a Ga DB (As_2O back-bonded) near Al<sub>2</sub>O<sub>3</sub>/In<sub>0.5</sub>Ga<sub>0.5</sub>As(001) with cation termination (0.5 Å into the In0.5Ga0.5As from interface 2, the lower cation-terminated (001) face of In0.5Ga0.5As against Al2O3, total charge 0, reaction: among the atoms of Ga-H + H′2, a step that breaks In-H and H-H and forms Ga-H, In-O and H-H) was studied in HSE (remark: one path at one site in one model; a more direct path may be much lower; the reactants have a lower arrangement; not checked against measurements), where its forward activation energy equals 0.24 eV.